DFT results

Within DFT (PBEsol), the point defect V(Ti)⁰ (15-fold site) in pentatitanium trisilicide (P63/mcm) (supercell of 32 atoms, under silicon-rich conditions) is found to have an E_form of 2.50 eV.

Within PET-OMat-S (machine-learned potential), a neutral Rh-on-Co antisite in RhCo (P-6m2) (under +2% of biaxial strain in the (0001) plane, 36-atom cell, Co-rich) is found to have an E_form of -0.07 eV.

Within DFT (PBE), the point defect V(Te)⁰ (next to 3 Mo) in MoTaTe4 (P-6m2) (24-atom simulation cell, with respect to the elemental phases) (remark: doubtful: it includes the strain energy of another functional's geometry) is found to have an E_form of 2.77 eV.

The point defect Ga(i)⁰ in Ga4TeSe3 (P3m1) (32-atom simulation cell, with respect to the elemental phases) was studied in PBE+D3(BJ) (remark: doubtful: the cells may differ in a second way, such as a distortion that only some of them made, so their differences needn't come from the stated change), where its E_form equals 1.38 eV.

The point defect V(Se)⁰ (site 6 of 8) in Al3Ga5Se8 (P3m1) (48-atom simulation cell, with respect to the elemental phases) was studied in MACE-MPA-0 (machine-learned potential) (remark: doubtful: it includes the strain energy of another functional's geometry), where its E_form equals 2.44 eV.

The point defect Cu(i)⁰ in Al4CuPt (R-3m) (24-atom simulation cell, with respect to the elemental phases) was studied in AM05 (remark: doubtful: it includes the strain energy of another functional's geometry), where its E_form equals -0.42 eV.

Within DFT (r2SCAN), a neutral Ta-on-As antisite in TaSiAs (P4/nmm) (24-atom cell, from the pure elements) is found to have an E_form of 3.20 eV.

Within DFT (PBEsol), the point defect V(Ga)⁰ (next to 1 As and 3 P) in CuPt-ordered Ga2PAs (28-atom simulation cell, with respect to the elemental phases) is found to have an E_form of 3.96 eV.

The point defect V(Mg)⁰ in In3Pt2Mg (R3m) (24-atom simulation cell, with respect to the elemental phases) was studied in DFT (PBE), where its E_form equals 2.05 eV.

The point defect V(Ge)⁰ (4-fold site) in Ge4SnSiN8 (R3m) (28-atom simulation cell, with respect to the elemental phases) was studied in DFT (PBE) (remark: doubtful: it includes the strain energy of another functional's geometry), where its E_form equals 7.82 eV.

Within DFT (PBE), a neutral Hg vacancy in CdHgSe2 (P3m1) (36-atom cell, from the pure elements) is found to have an E_form of 2.21 eV.

Within DFT (PBEsol), the point defect C(i)⁰ in CaCH2O3Cl (C2/m) (32-atom simulation cell, with respect to the elemental phases) is found to have an E_form of 4.32 eV.

Within DFT (PBE), the point defect Se(Te)⁰ (site 6 of 7) in W4SeTe7 (P3m1) (36-atom simulation cell, with respect to the elemental phases) (remark: doubtful: it includes the strain energy of another functional's geometry) is found to have an E_form of -0.75 eV.

Within PET-OMAD-S (machine-learned potential), the point defect V(P)⁰ in PtBaP (P213) (24-atom simulation cell, with respect to the elemental phases) is found to have an E_form of 2.75 eV.

Within SevenNet-l3i5 (machine-learned potential), the point defect Na(i)⁰ in ferroelectric sodium nitrite (32-atom simulation cell, with respect to the elemental phases) is found to have an E_form of -0.86 eV.

Within DFT (r2SCAN), the point defect H(i)⁰ in tungsten tetraboride (Immm) (supercell of 40 atoms, under tungsten-rich conditions) is found to have an E_form of 1.59 eV.

Within DFT (PBEsol), a neutral Si vacancy in MoGeSi (Pnma) (24-atom cell, from the pure elements) is found to have an E_form of 3.94 eV.

A neutral Hf-on-Zr antisite (site 2 of 2) in HfZr2N3 (P-3m1) (36-atom cell, from the pure elements) was studied in MACE-MPA-0 (machine-learned potential), where its E_form equals -0.19 eV.

Within PET-OMat-S (machine-learned potential), the point defect V(W)⁰ (next to 2 Mo and 6 W) in MoW (C2/m) (supercell of 24 atoms, under molybdenum-rich conditions) is found to have an E_form of 3.27 eV.

The point defect V(C)⁰ (site 1 of 4) in Mo4Ti4C5 (Cm) (26-atom simulation cell, with respect to the elemental phases) was studied in vdW-DF2 (remark: doubtful: it includes the strain energy of another functional's geometry), where its E_form equals 1.54 eV.

The point defect V(S)⁰ in Zn2STe (P3m1) (36-atom simulation cell, with respect to the elemental phases) was studied in DFT (PBEsol), where its E_form equals 3.45 eV.

The point defect C(N)⁰ (site 2 of 2) in Zr4CN3 (C2/m) (32-atom simulation cell, with respect to the elemental phases) was studied in DFT (r2SCAN), where its E_form equals 2.24 eV.

A neutral Si-on-Ge antisite (site 3 of 6) in Ge3Si4 (Cm) (42-atom cell, Si-rich) was studied in MACE-MPA-0 (machine-learned potential), where its E_form equals 0.05 eV.

The point defect Mo(Se)⁰ (next to 3 Mo) in MoNbSe4 (P-6m2) (24-atom simulation cell, with respect to the elemental phases) was studied in rev-vdW-DF2, where its E_form equals 4.46 eV.

Within PET-OMat-S (machine-learned potential), a neutral Bi vacancy (site 1 of 2) in PbBi2TiO6 (R3) (30-atom cell, from the pure elements) is found to have an E_form of 3.61 eV.

Within PBE+D4, the point defect V(In)⁰ (4-fold site) in In2CS (R3m) (28-atom simulation cell, with respect to the elemental phases) (remark: doubtful: it includes the strain energy of another functional's geometry) is found to have an E_form of 2.22 eV.

The point defect V(Si)⁰ (site 5 of 7) in SnSi7C8 (Cm) (32-atom simulation cell, with respect to the elemental phases) was studied in DFT (r2SCAN), where its E_form equals 7.39 eV.

Within DFT (LDA), a neutral N vacancy (site 5 of 6) in GaSc5N6 (Pm) (24-atom cell, from the pure elements) (remark: doubtful: it includes the strain energy of another functional's geometry) is found to have an E_form of 3.45 eV.

Within MACE-MPA-0 (machine-learned potential), the point defect V(O)⁰ (site 2 of 2) in CdNa2SiO4 (C2221) (32-atom simulation cell, with respect to the elemental phases) is found to have an E_form of 4.91 eV.

Within DFT (PBEsol), the point defect Si(i)⁰ in Co3NiSi8 (Cmmm) (24-atom simulation cell, with respect to the elemental phases) is found to have an E_form of 3.17 eV.

The point defect F(i)⁰ in TiZrHfGeO8 (I-4) (24-atom simulation cell, with respect to the elemental phases) was studied in DFT (r2SCAN) (remark: doubtful: it includes the strain energy of another functional's geometry), where its E_form equals 1.26 eV.

Within SevenNet-l3i5 (machine-learned potential), the point defect V(Cu)⁰ in ZnCu3Mg2 (R-3m) (24-atom simulation cell, with respect to the elemental phases) is found to have an E_form of 0.95 eV.